Simulation summary

orthorhombic MoWN2 (Imm2), uniaxial strain ∥ [100]: +0.5%; DFT-r2SCAN; a 2.866 Å; b-axis length 11.43 Å; length of lattice vector c 4.946 Å; volumetric mass density 12.62 g/cm³; avg. NN distance rNN 2.166 Å; minimum first-shell coordination distance d_min of Mo 2.167 Å
tetragonal TiZrSn2O6 (P4mm), same cell size and shape as Pb2ZrTiO6; DFT-PBE; lowest zone-center optical phonon frequency (negative if imaginary) -61.16 1/cm; relative permittivity εr (electronic contribution, averaged over directions) 6.474; directionally averaged long-wavelength refractive index 2.544
orthorhombic BiCuSeCl2 (Cmcm), under biaxial strain of +1.6% in the (001) plane; r²SCAN+D3(BJ); maximum first-shell Cl–neighbour separation r_max 2.895 Å; out-of-plane strain normal to (001) -0.983 %
beta-GaN; GW (G0W0 from LDA); calculated lowest direct band-gap energy E_dir 2.562 eV [experiment: band gap = 3.28 eV (zincblende, 0 K)]
hexagonal FeMnAs (P-62m), (10-10) plane strained biaxially by +1.5%, remaining dimensions unchanged; DFT-PBE; maximum site-projected spin moment 3.134 μB; ⟨σ∥⟩ (tension positive) 4.893 GPa [experiment: unstrained FeMnAs (Cu2Sb type, P4/nmm): ordered moment = 3.6 μB (for Mn, M(II) site, mainly Mn)]
D023 Al3Zr, at p = 5 GPa; r²SCAN+rVV10; calculated Eg 0.0 eV [experiment: Al3Zr (tetragonal, I4/mmm) at ambient pressure: band gap = 0 eV (a metal, no gap)]
monoclinic NiLiO2 (C2/m), under biaxial strain of +4.5% in the (100) plane; DFT-PBEsol (remark: doubtful); near-Fermi-level density of states (DOS, window half-width ≈ 0.2 eV) 0.589 states/eV per atom; strain-induced change in total energy 20.46 meV/atom
orthorhombic NbMnS4 (Amm2), (100) plane strained biaxially by +2.4%, remaining dimensions unchanged; DFT-PBE; net spin moment 0.0 μB per atom